orthorhombic MoMn$_2$B$_4$ [Immm, #71] was studied in PBEsol+DMFT, where its largest lasting moment of a d shell in the paramagnet equals 1.289 μB, its largest instantaneous moment of a d shell equals 2.229 μB and its mass enhancement of the quasiparticles equals 3.126.